Crystal & Symmetry & Case & Method & Remark & Result \\
\hline
BaIr$_{2}$Ga$_{9}$ & P6/mmm & Ru substitutional on Ir (RuIr), on 1 of 4 sublattice sites & DFT-PBEsol & - & substitution energy E$_{sub}$ 0.10 eV \\
Zr$_{2}$TiN & Immm & - & DFT-r2SCAN & - & DOS within ~0.2 eV of E$_{F}$ 0.651 states/eV per atom; average Fermi velocity 3.143 10⁵ m/s \\
BaMgAsH & P4/nmm & neutral H vacancy (VH), 32 atoms/cell & DFT-PBEsol & doubtful: the moment doesn't fit the electron count, so bands are partly filled on this k-mesh & theoretical largest E$_{g}$ near the Fermi energy 1.079 eV; theoretical ε(lowest unoccupied) − ε(highest occupied) 0.000 eV \\
(11$\bar{2}$0)-oriented Mo$_{3}$Ru$_{2}$Ni surface & P$\bar{6}$m2 & 4.1 Å slab & DFT-PBEsol & - & specific surface energy 2.90 J m⁻² \\
(110)-oriented BaSnNb$_{2}$O$_{8}$ surface & C2/m & 10.0 Å slab & HISS+SOC & - & electron affinity χ 2.02 eV \\
Pd5AgSi & P4/mmm & Au substituting for Pd (12-fold site), 1 in 20 & AM05 & doubtful: it includes the strain energy of another functional's geometry & substitution energy E$_{sub}$ -0.17 eV \\
LiCaSb & Pnma & (001) surface, 4.1 Å film & HSE12 & - & electron affinity χ 1.83 eV \\
Sc2Fe3Ir & R-3m & neutral Sc-on-Ir antisite, 24-atom cell & PBEsol+DMFT & - & maximum long-time d-shell magnetic moment in the paramagnetic phase 1.357 Bohr magnetons; instantaneous d-shell moment (maximum over sites) 2.181 Bohr magnetons \\
Pd3Sn2S2 & I213 & - & WC & - & DOS within ~0.4 eV of E$_{F}$ 0.344 states/eV per atom \\
(10$\bar{1}$0)-oriented Ba$_{2}$SrS$_{3}$ surface & P$\bar{3}$m1 & 3.8 Å slab & SCAN & - & theoretical E$_{g}$ 1.87 eV \\
(0001)-oriented Ti$_{3}$In$_{2}$ surface & R$\bar{3}$m & 9.8 Å slab & PET-OMat-S (machine-learned potential) & - & specific surface energy 1.65 J m⁻² \\
half-Heusler ZrNiBi & - & Pt substitutional on Ni (PtNi), on 1 of 8 sublattice sites & DFT-r2SCAN & - & DOS within ~0.4 eV of E$_{F}$ 0.638 states/eV per atom \\